Calculated properties

1. H-covered Ge(100)-p(2×1) with all dimers doubly occupied (one H per dimer Ge), Cl atom (in ClFH; bonded to H and F) of reacted ClF3 (split into ClF (on H) and 2 × F (on Ge)), coverage 0.78 per nm²: r²SCAN ΔSCF on r²SCAN+rVV10 geometries (remark: not checked against measurements; other products may be lower) initial-state component of the Cl 2p3/2 binding energy shift with respect to Cl coordinated by 3 F atoms in gaseous ClF3 -5.52 eV
2. NH-terminated TiN(111) (1 ML of NH on the sites of the next N layer), Cl atom (in ClF, which has no bond to the surface; bonded to F; accepting 2 H bonds from N) of reacted ClF3 (split into ClF2 (on Ti) and F (on Ti)), coverage 1.08 per nm²: r²SCAN ΔSCF on r²SCAN+rVV10 geometries (remark: not checked against measurements; an idealized termination; other products may be lower) chlorine 2p3/2 chemical shift (initial-state part, relative to chlorine bonded to 3 F in ClF3 vapour, after adding the work function of the surface without adsorbates) -6.47 eV